At the PBEsol on HSE06 geometries level, the (Vac_{In} + Vac_{O}) complex in bixbyite diindium trioxide (charge 0, spin 1/2, on the In site with 6 O at a mean 2.19 Å, about C1 symmetry, nucleus: In with 6 O at 2.11 to 2.22 Å, 4.66 Å from the atom with the most spin) (remark: this charge is never the stable one; the isotropic part lacks core polarization) shows a Fermi contact hyperfine parameter a of ¹¹⁵In of -27.0 MHz and a b(¹¹⁵In) (A∥ = a + 2b) of 1.47 MHz. According to r²SCAN on HSE06 geometries, a S_{O} center in InGaZnO4 (indium gallium zinc oxide) [P2/m] (Ga and Zn ordered in rows, charge +1, spin 1/2, on the O site with 2 Ga and 2 Zn at a mean 2.03 Å, about Cs symmetry, nucleus: In with 6 O at 2.14 to 2.24 Å, 4.64 Å from the atom with the most spin, mean of 2 alike) (remark: this charge is never the stable one; the isotropic part lacks core polarization) has a Fermi contact hyperfine parameter a of ¹¹⁵In of -28.4 MHz and a b(¹¹⁵In) (A∥ = a + 2b) of 0.71 MHz.